Calculated properties

rev-vdW-DF2 predicts that gaseous Cu2(C10H22N3)2 (C10H22N3 has SMILES CC(C)N=C([N-]C(C)C)NC(C)C) (from the crystal with space group C2/c, 2 formula units per primitive cell) has a dipole moment of 1.59 D, a mean Cu-N bond length of 1.871 Å and a mean bridged Cu-Cu distance of 2.410 Å. PBE0-D3(BJ) predicts that gaseous PtI (remark: spin-orbit coupling is treated only roughly) has a dipole moment of 1.83 D, a HOMO energy of -6.75 eV, a theoretical HOMO-LUMO gap of 2.43 eV, a zero-point energy of 1.4 kJ/mol, a standard entropy at 298 K of 275 J/(mol K) and a harmonic wavenumber of the strongest infrared band of 227 cm-1.